## amorphous InGaZnO4 of low density (5.24 g/cm³), O atom (bonded to 2 Ga and 1 Zn; 2.80 Å from the defect) at an O vacancy holding one H (charge +1; as H on metal; the missing O was bonded to 2 In and 1 Ga; nearest metals Ga at 1.8 Å, In at 2.3 Å, In at 2.4 Å, Ga at 3.3 Å and In at 3.4 Å)
DFT-r2SCAN results
remark: not checked against measurements; a learned potential made the glass; without the cell's charged background, about 0.2 eV higher per unit of positive charge; with the core hole its sign may differ
ΔE_B(O 1s, initial state) with respect to the pristine-film O average: 0.10 eV
initial-state O 1s core-level binding energy shift relative to the same atom in the defect-free structure: 0.17 eV

## amorphous InGaZnO_x (In/Ga/Zn molar ratio 5/1/6), O atom (of a hydroxyl; neighbours Zn at 2.05 Å (which has 4 O), In at 2.10 Å (6 O), In at 2.54 Å (6 O); H at 0.971 Å; 0.97 Å from the defect) at interstitial H (charge +1; as a hydroxyl; nearest metals Zn at 2.2 Å, Zn at 2.5 Å, In at 2.6 Å, In at 2.7 Å and Ga at 2.9 Å)
DFT-r2SCAN results
remark: not checked against measurements; a learned potential made the glass; without the cell's charged background, about 0.2 eV higher per unit of positive charge; with the core hole its sign may differ
ΔE_B(O 1s, initial state) with respect to the pristine-film O average: 1.04 eV
initial-state O 1s core-level binding energy shift relative to the same atom in the defect-free structure: 1.71 eV

## amorphous InGaZnO_x (In/Ga/Zn molar ratio 2/2/1), O atom (bonded to 2 In and 2 Ga; to 2 In and 1 Ga without the defect; 3.28 Å from the defect) at interstitial H (charge +1; as a hydroxyl; nearest metals Ga at 2.3 Å, Ga at 2.4 Å, Ga at 2.6 Å, Zn at 2.7 Å and In at 2.7 Å)
DFT-r2SCAN results
remark: not checked against measurements; a learned potential made the glass; without the cell's charged background, about 0.2 eV higher per unit of positive charge; with the core hole its sign may differ
ΔE_B(O 1s, initial state) with respect to the pristine-film O average: 0.83 eV
initial-state O 1s core-level binding energy shift relative to the same atom in the defect-free structure: 0.48 eV

## amorphous InGaZnO_x (In/Ga/Zn molar ratio 1/2/1), O atom (bonded to 1 In, 2 Ga and 1 Zn; 2.86 Å from the defect) at an O vacancy holding one H (charge +1; as H on metal; the missing O was bonded to 1 In and 2 Ga; nearest metals Ga at 1.9 Å, In at 2.0 Å, Ga at 2.9 Å, In at 3.1 Å and Zn at 3.3 Å)
DFT-r2SCAN results
remark: not checked against measurements; a learned potential made the glass; includes a lasting rearrangement of the glass; without the cell's charged background, about 0.2 eV higher per unit of positive charge; with the core hole its sign may differ
ΔE_B(O 1s, initial state) with respect to the pristine-film O average: -0.25 eV
initial-state O 1s core-level binding energy shift relative to the same atom in the defect-free structure: -0.20 eV